{"formula": "Nb₂TiSr₂Cs₂O₁₀", "sg": "Fmm2", "xc": "DFT (r2SCAN)", "density [g/cm³]": 5.41, "cohesive energy [eV/atom]": 6.01}
{"formula": "Sc5Ti2B8C2H2", "sg": "R-3m", "xc": "DFT (r2SCAN)", "density [g/cm³]": 3.80, "energy above competing phases [meV/atom]": 72, "cohesive energy [eV/atom]": 6.03, "states at Fermi level [per eV per atom]": 0.20}